Computed values

Calculations on Ag2CdSiTe3Se (Cm) with r²SCAN+rVV10 yield a mean electron mass of 0.12 electron masses.

With r²SCAN+rVV10, we obtain for C₁₄H₁₀CdN₆Zn (No. 66) a mean Bader basin volume (Cd) of 14.7 Å³, a mean Bader basin volume (Zn) of 12.2 Å³, a mean Bader basin volume (C) of 12.2 Å³, a mean Bader basin volume (N) of 19.6 Å³ and a mean Bader basin volume (H) of 7.1 Å³.